N adatom on Si-terminated tetragonal WSi2(112) / rev-vdW-DF2 / d_min(N–Si), adsorbate N to surface Si 1.73 angstrom / d_min(N–W), adsorbate N to surface W 2.16 angstrom
iPr-dad adsorbed on Co/Si-terminated CoSi(100), iPr-dad: 1,4-diisopropyl-1,4-diazabutadiene / rev-vdW-DF2 / d_min(N–Si), adsorbate N to surface Si 1.80 angstrom / d_min(C–Co), adsorbate C to surface Co 2.00 angstrom / d_min(C–Si), adsorbate C to surface Si 2.42 angstrom / d_min(N–Co), adsorbate N to surface Co 2.02 angstrom / maximum C-C bond length within the adsorbate 1.53 angstrom / d_max(C-N) within the adsorbate 1.49 angstrom
trisilylamine adsorbed on bare CoSi2(111), ending in a Si-Co-Si trilayer, adsorbed as the whole molecule, 0.91 per square nanometre / rev-vdW-DF2 (remark: at best metastable, as a reacted form is lower in r2SCAN+rVV10) / d_min(N_ads-Si_surf) 2.09 angstrom
NH on Ru/Si-terminated RuSi(110) (CsCl prototype) / rev-vdW-DF2 / d_min(N–Si), adsorbate N to surface Si 1.74 angstrom / d_min(N–Ru), adsorbate N to surface Ru 2.12 angstrom / internal N-H bond length of the adsorbate 1.02 angstrom
CH3N(CH3)CH2CHNCH3 adsorbed on Ni/Si-terminated NiSi(111) / rev-vdW-DF2 / d_min(N–Si), adsorbate N to surface Si 1.75 angstrom / d_min(C–Si), adsorbate C to surface Si 1.99 angstrom / d_max(C-N) within the adsorbate 1.50 angstrom / d(C–C) in the adsorbate 1.53 angstrom
N(CH3)2 on Si-terminated NbSi2(10-12) / rev-vdW-DF2 / d_min(N–Si), adsorbate N to surface Si 1.83 angstrom / d_min(N–Nb), adsorbate N to surface Nb 2.37 angstrom / internal C-H bond length of the adsorbate 1.10 angstrom / d_max(C-N) within the adsorbate 1.49 angstrom
SiH2N(CH3)2 on Si-terminated Mo3Si(110) / rev-vdW-DF2 / d_min(N–Si), adsorbate N to surface Si 1.96 angstrom / d_min(Si–Mo), adsorbate Si to surface Mo 2.48 angstrom / shortest Si-Si bond length at the adsorbate/surface interface 2.58 angstrom / d_min(H–Mo), adsorbate H to surface Mo 1.85 angstrom / internal C-N bond length of the adsorbate 1.48 angstrom / internal N-Si bond length of the adsorbate 1.92 angstrom
(CH3)3CNH2 adsorbate on the silicon-terminated (112) face of tetragonal-phase MoSi2 / rev-vdW-DF2 / d_min(N–Si), adsorbate N to surface Si 2.01 angstrom / d(C–C) in the adsorbate 1.53 angstrom / internal C-N bond length of the adsorbate 1.52 angstrom
benzotriazole adsorbed on dried amorphous SiO2, with strained, exposed Si and 1.4 free OH per nm², adsorbed as the whole molecule, 0.69 per square nanometre / r2SCAN+rVV10 (remark: one small patch, and a learned potential made the glass; the surface is metastable, as it has a lower form) / d_min(N_ads-Si_surf) 1.89 angstrom / largest N-N bond length change, adsorbed minus free molecule -0.034 angstrom
trisilylamine adsorbed on bare Si(100), with buckled dimers (p(2×2)), coverage 0.85 per nm², intact / r2SCAN+rVV10 (remark: at best metastable, as a reacted form is lower in r2SCAN+rVV10) / d_min(N_ads-Si_surf) 1.96 angstrom / largest change in silicon-nitrogen bond length on adsorption 0.130 angstrom / largest change in silicon-hydrogen bond length on adsorption -0.016 angstrom
HNMe2 adsorbed on bare Si0.5Ge0.5(100), with buckled dimers (p(2×2)), adsorbed as the whole molecule, 0.82 per square nanometre / r2SCAN+rVV10 (remark: one random arrangement of the alloy) / d_min(N_ads-Si_surf) 1.95 angstrom / largest change in carbon-nitrogen bond length on adsorption 0.034 angstrom / largest change in nitrogen-hydrogen bond length on adsorption 0.014 angstrom / largest change in carbon-hydrogen bond length on adsorption -0.013 angstrom
SiH2N(C(CH3)(NCH3))(CH3) fragment on the NiSi2(111) surface terminated by Si / rev-vdW-DF2 / d_min(N–Si), adsorbate N to surface Si 1.89 angstrom / shortest Si-Si bond length at the adsorbate/surface interface 2.33 angstrom / d_max(C-N) within the adsorbate 1.48 angstrom / d(C–C) in the adsorbate 1.50 angstrom / internal N-Si bond length of the adsorbate 1.82 angstrom / d_max(Si-H) within the adsorbate 1.50 angstrom
Ti(N(CH3)2)3Cp adsorbed on Si-terminated C54-TiSi2(111) / rev-vdW-DF2 / d_min(N–Si), adsorbate N to surface Si 1.99 angstrom / d_max(Ti-N) within the adsorbate 2.22 angstrom / d_max(C-N) within the adsorbate 1.49 angstrom / d_max(Ti-C) within the adsorbate 2.41 angstrom / maximum C-C bond length within the adsorbate 1.42 angstrom
SiN(CH3)2 adsorbed on Si-terminated PtSi(011) (axes b < a < c) / rev-vdW-DF2 / d_min(N–Si), adsorbate N to surface Si 1.86 angstrom / shortest Si-Si bond length at the adsorbate/surface interface 2.42 angstrom / d_min(Si–Pt), adsorbate Si to surface Pt 2.50 angstrom / internal C-N bond length of the adsorbate 1.49 angstrom / internal N-Si bond length of the adsorbate 2.10 angstrom
SiFN(CH3)2 on Si-terminated TaSi2(10-12) / rev-vdW-DF2 / d_min(N–Si), adsorbate N to surface Si 1.95 angstrom / shortest Si-Si bond length at the adsorbate/surface interface 2.49 angstrom / d_min(Si–Ta), adsorbate Si to surface Ta 2.61 angstrom / d_max(C-N) within the adsorbate 1.49 angstrom / internal N-Si bond length of the adsorbate 1.91 angstrom / internal Si-F bond length of the adsorbate 1.64 angstrom